## (110) Sc2CoIn surface (#123), thickness t = 4.5 Å
r2SCAN results
net magnetization: 0.04 μB per atom

## ordered ZnS0.25Se0.5Te0.25 (#160)
r2SCAN results
length of lattice vector a: 4.042 Å
lattice parameter c: 39.57 Å

## Tl3BS3 (#11)
r²SCAN+rVV10 results
length of lattice vector a: 5.386 Å
lattice constant b: 9.749 Å
lattice parameter c: 6.653 Å

## Ge2Si13As (#1), closely spaced dopants
r2SCAN results
pair binding energy (negative = bound): -0.112 eV